Computed values

crystal, symmetry, method, remark, result
Al3Cu3Ni2(01-18) slab, R-3m, DFT (r2SCAN), "on (01−18), next to Ni", barrier to splitting adsorbed H2 in r2SCAN 0.10 eV
Nb14S5(100) slab, Pnma, DFT (r2SCAN), "on (100), next to Nb", barrier to splitting adsorbed H2 in r2SCAN 0.02 eV; energy of H2's fragments side by side in r2SCAN -2.27 eV; transition-state energy for splitting H2 in r2SCAN -0.44 eV